DFT results

Compound, System, Functional, Remark, ¹⁷O quadrupole coupling constant (C_Q) [MHz], Asymmetry η_Q of the quadrupole coupling tensor
a-InGaZnO4 model prepared by cooling at 270 K/ps, "O atom (bonded to 1 In, 1 Ga and 1 Zn; 2.39 Å from the defect) at interstitial H (charge -1; as H on metal; nearest metals Ga at 1.7 Å, Ga at 1.8 Å, Ga at 2.5 Å, In at 2.8 Å and Ga at 3.2 Å)", r2SCAN, such values missed their lab check; a learned potential made the glass; usually not the lowest form at this charge; includes a lasting rearrangement of the glass, 4.51, 0.43